First-principles data

silicon-I, Cd_Si defect, charge +1, spin 3/2, about Td symmetry, nucleus: Si with 4 Si at 2.33 to 2.36 Å, 3.89 Å from the atom with the most spin, mean of 12 alike
functional: DFT-HSE06
remark: the isotropic part lacks core polarization
principal ²⁹Si hyperfine value (smallest in size): -1.38 MHz
principal ²⁹Si hyperfine value (middle in size): 2.24 MHz
principal ²⁹Si hyperfine value (largest in size): 2.28 MHz

wurtzite AlN alloyed with Zn and Ti at 16.7% and 16.7% of the cation sites, respectively, (0001) film at +1% biaxial strain, one quasi-random Al32Zn8Ti8N48 cell
functional: DFT-PBEsol
remark: the same calculation in r2SCAN+rVV10 missed its lab check
optical permittivity perpendicular to c: 5.81
optical permittivity along c: 6.21

an As dangling bond (backed by two Ga and one Al) near the interface of Al2O3 on As-terminated GaAs(001), 1.0 Å into the GaAs from interface 2, the lower As-terminated (001) face of GaAs against Al2O3, Fermi level at the VBM of GaAs, against H2 molecules
functional: HISS
remark: one site in one model; not checked against measurements
formation energy from the H-passivated site (charge +1): -1.17 eV
formation energy from the H-passivated site (charge -1): 1.35 eV

amorphous In-Ga oxide (In:Ga = 3:1), O atom (neighbours In at 2.14 Å (which has 5 O), In at 2.18 Å (6 O), In at 2.29 Å (4 O), In at 2.34 Å (6 O); 2.76 Å from the defect) at an O vacancy (charge 0; the missing O was bonded to 3 In; nearest metals In at 1.7 Å, In at 2.0 Å, In at 2.1 Å, In at 3.7 Å and In at 3.7 Å), 1 eV broadening, energy scale calibrated to ZnO's measured peak
functional: LAK with a full core hole on r2SCAN geometries
remark: not checked against measurements; a learned potential made the glass; the structure isn't a minimum in HSE06; it may ionize in a larger cell
peak cross-section of the O K-edge absorption (1st of 3 peaks): 1.09 Mb
peak cross-section of the O K-edge absorption (2nd of 3 peaks): 0.79 Mb
peak cross-section of the O K-edge absorption (3rd of 3 peaks): 0.68 Mb

4H-silicon carbide, V_Si-P_C associate, on the hexagonal site of Si and the quasi-cubic site of C, net spin 1 μB at charge 0 and 0 μB at charge -1
functional: DD-r2SCAN
remark: the same atoms are lower as another defect; the spin is unsure; it has rearranged away from the named sites; such values missed their lab check
vertical photoionization energy (electron release from charge -1): 2.11 eV
vertical emission energy if radiative (hole capture at charge -1): 1.39 eV

gaseous Co(MeCp), name: (methylcyclopentadienyl)cobalt
functional: ωB97X-D3(BJ)
zero-point energy: 3.027 eV

the gas-phase dissociative ionization e⁻ + HfCpMe2 → HfMe2 + Cp⁺ + 2 e⁻
functional: PBE0-D3(BJ)//ωB97X-D3(BJ)
remark: not checked against measurements; the spin-orbit correction may lower a closed shell slightly too much
thermochemical threshold energy at 0 K: 12.67 eV

aluminum [Fm-3m], H_i-O_i defect pair, 108-site supercell
functional: DFT-r2SCAN
H-O distance (in the most stable configuration found): 2.22 Å